DFT results

Crystal	Space group	Functional	Result
BiSb3Se4Te2	R3m, no. 160	r2SCAN+rVV10	electron effective mass m* 0.12 m₀
LaPdIn2	Fm-3m, no. 225	DFT (PBEsol)	electronic density of states near the Fermi level (within about 0.4 eV) 0.494 states/eV per atom; G_Hill 7.78 GPa; polycrystalline Young's modulus (Hill) 22.61 GPa; frequency of the highest optical mode at Γ in the computed cell 163.4 cm^-1; Poisson's ratio νH in the Hill approximation 0.452; aggregate compressional wave velocity VP 3.199 km/s